* InP (F-43m), interstitial Cu at the P core of the 90° Shockley partial, Burgers vector 1/6⟨112⟩, line along ⟨110⟩, glide plane (111), core structure: glide set, with the double-period reconstruction, one defect per 16.7 Å of line: r²SCAN shortest interatomic distance from Cu in the bulk crystal (charge state +1) 2.38 angstrom, net charge on the copper atom from Löwdin population analysis, for the bulk defect with total charge +1 0.81 e
* cadmium telluride (F-43m, no. 216), Cu_i at the 30° Te-core Shockley partial, b = (1/6)⟨112⟩, line along ⟨110⟩, gliding on (111), most stable core structure found, 18.5 Å of dislocation line per defect: r²SCAN shortest interatomic distance from Cu in the bulk crystal (charge state +1) 2.64 angstrom, net charge on the copper atom from Löwdin population analysis, for the bulk defect with total charge +1 0.50 e
* zinc selenide (F-43m, no. 216), Cu_i at the core of the undissociated screw dislocation, b = 1/2⟨110⟩, u = ⟨110⟩, minimum-energy core found, linear defect density of one per 16.0 Å: r²SCAN dNN(Cu) at the dislocation core, q = +1 2.26 angstrom, Löwdin charge on Cu at the dislocation core in charge state +1 0.47 e, separation between the most favourable binding site and the centre of the dislocation core in charge state +1 4.2 angstrom, excess Voronoi volume of its most stable site in the clean dislocation core, for charge state +1 -0.8 %
* gallium arsenide (F-43m, no. 216), Cu dopant on the Ga sublattice at the As-core Lomer dislocation (pure edge), Burgers vector 1/2⟨110⟩, line along ⟨110⟩, glide plane (001), core structure: 5/7 ring, one defect per 16.0 Å of line: r²SCAN (remark: the crystal between the cell's cores is strongly sheared) shortest interatomic distance from Cu in the bulk crystal (charge state -2) 2.35 angstrom, net charge on the copper atom from Löwdin population analysis, for the bulk defect with total charge -2 0.74 e